Q: What does r²SCAN give for KCdClF2 [P4/mmm]?
A: The hole effective mass in the ab plane is 0.86 m₀ and the hole effective mass along the c axis is 1.7 m₀.

Q: What does r²SCAN give for TcLaNa$_{2}$N$_{4}$ [#31]?
A: The hole eff. mass (a direction) is 3.2 m₀, the hole effective mass along the c axis is 3.9 m₀ and the hole effective mass along b is 4.9 m₀.

Q: What does r2SCAN+rVV10 give for Cu$_{2}$TlCs$_{3}$Br$_{8}$ [#164]?
A: The hole effective mass in the ab plane is 4.2 m₀ and the hole effective mass along the c axis is 27 m₀.

Task: estimate the r2SCAN+rVV10 result for GaInZnTeSe$_{3}$ [#1].
Answer: hole effective mass at 27 degrees from the crystallographic c direction 0.24 m₀, effective mass of holes at 24° to the ac-plane normal 1.3 m₀ and hole effective mass m$_{h}$* at 34° from the (100) normal 3.3 m₀

Q: What does r²SCAN give for InBeRbF$_{6}$ [#11]?
A: The hole effective mass along b is 7.6 m₀, the hole effective mass at 8 degrees from the crystallographic c direction is 16 m₀ and the hole effective mass m$_{h}$* at 8° from the (100) normal is 47 m₀.

Task: estimate the r2SCAN+rVV10 result for In$_{4}$SeS$_{5}$ [#59].
Answer: hole effective mass along b 0.41 m₀, hole effective mass along the c axis 2.5 m₀ and hole eff. mass (a direction) 5.2 m₀

Task: estimate the r2SCAN+rVV10 result for C$_{3}$H$_{10}$Br$_{3}$NSn [#4].
Answer: hole effective mass along b 0.46 m₀, effective hole mass m$_{h}$ along the reciprocal axis a* 0.66 m₀ and hole effective mass along the c axis 1.1 m₀

Task: estimate the r²SCAN result for Tc$_{2}$TlLiO$_{8}$ [#12].
Answer: effective mass of holes at 3° to the ab-plane normal 0.76 m₀, hole effective mass along b 2.3 m₀ and valence-band hole effective mass at an angle of 3° to a 9.0 m₀

Task: estimate the r²SCAN result for CeLi$_{2}$O$_{3}$ [#65].
Answer: hole eff. mass (a direction) 0.42 m₀, hole effective mass along b 5.5 m₀ and hole effective mass along the c axis 6.3 m₀

Q: What does r²SCAN give for Mg$_{2}$SrNaF$_{7}$ [#74]?
A: The hole effective mass along b is 11 m₀, the hole effective mass along the c axis is 19 m₀ and the hole eff. mass (a direction) is 31 m₀.

Task: estimate the r2SCAN+U result for MgCo$_{2}$P$_{2}$O$_{8}$F$_{2}$ [#2].
Answer: hole mass along an axis tilted 9° from [01$\bar{1}$] 2.8 m₀, valence-band hole effective mass at an angle of 17° to a 10 m₀ and hole mass along an axis tilted 8° from [111] 18 m₀

Task: estimate the r2SCAN+rVV10 result for Sn$_{2}$UK$_{2}$S$_{6}$ [#12].
Answer: hole effective mass along b 0.85 m₀, hole eff. mass (a direction) 0.95 m₀ and effective mass of holes along c* 42 m₀

Q: What does r²SCAN give for GaCeSe$_{2}$ [#11]?
A: The hole effective mass at 8 degrees from the crystallographic c direction is 19 m₀ and the hole effective mass m$_{h}$* at 8° from the (100) normal is 49 m₀.

Task: estimate the r²SCAN result for MgAs$_{2}$O$_{4}$ [#135].
Answer: hole effective mass in the ab plane 3.2 m₀ and hole effective mass along the c axis 1.3 m₀

Q: What does r²SCAN give for PdHgRbF$_{6}$ [#5]?
A: The valence-band hole effective mass at an angle of 9° to a is 19 m₀.

Task: estimate the r2SCAN+U result for CaMnS$_{2}$O$_{8}$ [#12].
Answer: hole eff. mass (a direction) 2.9 m₀, hole effective mass along b 6.7 m₀ and hole effective mass along the c axis 33 m₀

Task: estimate the r2SCAN+U result for Li$_{2}$FeC$_{2}$O$_{6}$ [#14].
Answer: hole eff. mass (a direction) 7.8 m₀

Q: What does r²SCAN give for MgTlRb$_{2}$F$_{5}$ [#71]?
A: The hole effective mass along b is 0.93 m₀ and the hole eff. mass (a direction) is 5.2 m₀.

Q: What does r2SCAN+rVV10 give for Fr2CoS2 [Ibam]?
A: The hole effective mass along the c axis is 2.0 m₀, the hole effective mass along b is 5.9 m₀ and the hole eff. mass (a direction) is 12 m₀.

Q: What does r²SCAN give for LiBiHgF6 [P-31c]?
A: The hole effective mass in the ab plane is 1.8 m₀ and the hole effective mass along the c axis is 1.3 m₀.

Q: What does r2SCAN+rVV10 give for Cs3Tl3CuBr8 [C2/m]?
A: The hole effective mass along b is 1.1 m₀, the hole effective mass at 6 degrees from the crystallographic c direction is 1.3 m₀ and the hole effective mass m$_{h}$* at 6° from the (100) normal is 7.7 m₀.

Q: What does r2SCAN+rVV10 give for YRbTe$_{4}$ [#125]?
A: The hole effective mass in the ab plane is 0.26 m₀ and the hole effective mass along the c axis is 39 m₀.

Task: estimate the r2SCAN+rVV10 result for HgCuSBr [#51].
Answer: hole effective mass along b 0.41 m₀, hole eff. mass (a direction) 5.1 m₀ and hole effective mass along the c axis 12 m₀

Task: estimate the r²SCAN result for Sr2Bi2O2S3 [C2/m].
Answer: hole effective mass m$_{h}$* at 15° from the (100) normal 0.32 m₀, hole effective mass along b 0.67 m₀ and hole effective mass at 15 degrees from the crystallographic c direction 1.7 m₀

Task: estimate the r2SCAN+rVV10 result for C$_{24}$H$_{26}$Cr [#2].
Answer: hole mass along an axis tilted 3° from [11$\bar{1}$] 6.7 m₀

Q: What does r2SCAN+rVV10 give for BiBa$_{5}$SbO$_{2}$ [#123]?
A: The hole effective mass in the ab plane is 0.27 m₀ and the hole effective mass along the c axis is 0.53 m₀.

Task: estimate the r²SCAN result for Ca4NH5 [Immm].
Answer: hole eff. mass (a direction) 4.9 m₀ and hole effective mass along b 10 m₀

Task: estimate the r2SCAN+rVV10 result for SnSrCs$_{2}$Br$_{6}$ [#123].
Answer: hole effective mass in the ab plane 0.12 m₀ and hole effective mass along the c axis 1.3 m₀

Q: What does r2SCAN+U give for GaTiV2O6 [R3]?
A: The hole effective mass in the ab plane is 8.0 m₀.

Task: estimate the r2SCAN+rVV10 result for C15H15NO2 [P-1].
Answer: hole effective mass m$_{h}$* at 29° from the (100) normal 9.1 m₀, hole mass along an axis tilted 9° from [1$\bar{1}$1] 17 m₀ and hole mass along an axis tilted 16° from [110] 21 m₀

Task: estimate the r²SCAN result for In$_{2}$Sr$_{2}$BaO$_{6}$ [#107].
Answer: hole effective mass in the ab plane 0.60 m₀

Task: estimate the r²SCAN result for NaRb$_{4}$H$_{5}$ [#166].
Answer: hole effective mass in the ab plane 1.9 m₀ and hole effective mass along the c axis 1.9 m₀